First-principles data

r2SCAN+SOC gives ScMoMn4 (F-43m, No. 216) a MCA constant of 1.00 MJ/m³ and a magnetocrystalline anisotropy energy of 0.14 meV per magnetic atom.